{"formula": "Y6RhAu5", "sg": "Immm", "xc": "r²SCAN", "minimum Y–Rh interatomic distance [Å]": 3.03, "minimum Y–Au interatomic distance [Å]": 3.06}
{"formula": "ErNiGa2", "sg": "Cmcm", "xc": "r²SCAN", "minimum Ni–Ga interatomic distance [Å]": 2.47, "minimum Er–Ni interatomic distance [Å]": 2.80}
{"formula": "hexagonal Mg3IrGa3Ge2", "sg": "P-62m, no. 189", "xc": "r²SCAN", "minimum Ir–Ga interatomic distance [Å]": 2.58, "minimum Ga–Ge interatomic distance [Å]": 2.62, "minimum Mg–Ir interatomic distance [Å]": 2.70}
{"formula": "monoclinic Tl3Ca2USe6", "sg": "C2/m, no. 12", "xc": "r²SCAN+rVV10", "minimum U–Se interatomic distance [Å]": 2.76, "minimum Ca–Se interatomic distance [Å]": 2.94, "minimum Tl–Se interatomic distance [Å]": 3.24}